Calculated properties

compound; functional; remark; adsorption free energy in the harmonic approximation at 200 °C and 10 Pa [eV]; adsorption free energy in the harmonic approximation at 300 °C and 10 Pa [eV]; adsorption free energy in the harmonic approximation at 400 °C and 10 Pa [eV]
AlH2Cl adsorbed on the Al/Cu-terminated (001) surface of η2-CuAl, indexed with b < c < a; rev-vdW-DF2; this method missed its lab check on binding energies; -0.81; -0.56; -0.31
Al(CH3)2F on the Al-terminated (110) surface of D0₂₃ ZrAl3; RPBE//rev-vdW-DF2; "the same calculation in rev-vdW-DF2 missed its lab check on binding energies; some starts fell apart, so it may be short-lived"; 0.62; 0.90; 1.18
atomic F adsorbed on Al-terminated Ni2Al3(10-11); r2SCAN+rVV10//rev-vdW-DF2; the same calculation in rev-vdW-DF2 missed its lab check on binding energies; -4.88; -4.67; -4.47
Al(EtCp)Cl2 adsorbed on Al/Ru-terminated RuAl(110); optB88-vdW//rev-vdW-DF2; "the same calculation in rev-vdW-DF2 missed its lab check on binding energies; an adsorbate's ring lies on the surface, and has nearly left its metal"; -1.86; -1.54; -1.23
IrO3/Ir(100); RPBE//rev-vdW-DF2; "the same calculation in rev-vdW-DF2 missed its lab check on binding energies; some starts fell apart, so it may be short-lived"; -0.99; -0.69; -0.40
Ni(CO)4 on Al-terminated NiAl(100); r2SCAN+rVV10//rev-vdW-DF2; "the same calculation in rev-vdW-DF2 missed its lab check on binding energies; some starts fell apart, so it may be short-lived"; -1.01; -0.71; -0.41
P(CH3)3 adsorbed on the Al/Cu-terminated (101) surface of θ-CuAl2; r2SCAN+rVV10//rev-vdW-DF2; the same calculation in rev-vdW-DF2 missed its lab check on binding energies; -0.21; 0.04; 0.28
CH3C(CH2)NH2 adsorbed on Co/Si-terminated CoSi2(110); optB88-vdW//rev-vdW-DF2; the same calculation in rev-vdW-DF2 missed its lab check on binding energies; -0.28; 0.02; 0.32